DFT results

[r2SCAN+rVV10] WS2(0001) [P63/mmc]/GaS(0001) [P63/mmc] junction: work of separation = 0.268 J m⁻², minimum interfacial distance = 3.56 angstrom, interface dipole = 0.0329 eV